Simulation summary

* cubic vanadium iridium antimonide (V6IrSb) (space group Pm-3, no. 200): r²SCAN ΔEf -0.34 eV per atom
* hexagonal ordered CaMg0.5Cd1.5 (space group P6_3/mmc, no. 194): r²SCAN ΔEf -0.34 eV per atom
* orthorhombic sodium aluminum fluoride (NaAl2F7) (space group Pmmn, no. 59): r²SCAN+rVV10 ΔEf -3.66 eV per atom
* monoclinic Sr2VSb3O12 (space group P2, no. 3), non-spin-polarized: r²SCAN+U ΔEf -2.27 eV per atom
* monoclinic rubidium lithium yttrium fluoride (RbLi2YF6) (space group C2/m, no. 12): r²SCAN ΔEf -3.62 eV per atom
* tetragonal Ni6IrCu intermetallic (space group I4_1/amd, no. 141): r²SCAN ΔEf 0.02 eV per atom
* Li2CrO3 (space group P-1): r²SCAN+U ΔEf -2.14 eV per atom
* 9R perovskite BaSiO3: r²SCAN ΔEf -2.99 eV per atom; vs measured: BaSiO3 (P212121): formation enthalpy -1623.6 kJ/mol (298 K)
* hexagonal cesium sodium lutetium fluoride (CsNaLu3F11) (space group P-6m2, no. 187): PBE ΔEf -3.63 eV per atom
* Cs2ThBr6 (space group Fm-3m): HSEsol ΔEf -2.01 eV per atom
* tetragonal rubidium molybdenum bromide (RbMoBr4) (space group P4/mmm, no. 123): r²SCAN+U+rVV10 ΔEf -1.06 eV per atom
* orthorhombic NH4VCl3 (space group Cmcm, no. 63): r²SCAN+rVV10 ΔEf -1.06 eV per atom
* hexagonal calcium magnesium platinum arsenide (CaMgPt2As2) (space group P6_3/mmc, no. 194): PBE ΔEf -0.80 eV per atom
* orthorhombic ordered K0.5Na0.5NbO3 (space group Imm2, no. 44): r²SCAN ΔEf -2.75 eV per atom
* rhombohedral lanthanum ytterbium oxide (La2YbO4) (space group R-3m, no. 166): PBE ΔEf -3.15 eV per atom
* Rb2CuCrCl6 (space group Fm-3m): r²SCAN+U ΔEf -1.61 eV per atom
* GdAl3(BO3)4 (space group R32): PBE ΔEf -2.80 eV per atom
* hexagonal barium fluoride (BaF2) (space group P6_222, no. 180): PBE ΔEf -3.58 eV per atom; vs measured: BaF2 (Fm-3m): formation enthalpy -1207.1 kJ/mol (298 K)
* trigonal hafnium zinc phosphide (HfZnP2) (space group P3m1, no. 156): HSE06 ΔEf -0.74 eV per atom
* ilmenite-type CaSnO3: HSE06 ΔEf -2.30 eV per atom
* V3Pt (space group Pm-3m): PBE ΔEf -0.24 eV per atom
* hexagonal Mg2Ni3Sn intermetallic (space group P6_3/mmc, no. 194): r²SCAN ΔEf -0.22 eV per atom
* orthorhombic KHg(CN)3 (space group Cmcm, no. 63): r²SCAN+rVV10 ΔEf 0.20 eV per atom
* cubic nickel vanadium sulfide (Ni8VS8) (space group Fm-3m, no. 225): r²SCAN ΔEf -0.58 eV per atom